Simulation summary

According to vdW-DF3-opt2, SiI [P63/mmc] has a ΔEf of -0.10 eV/atom.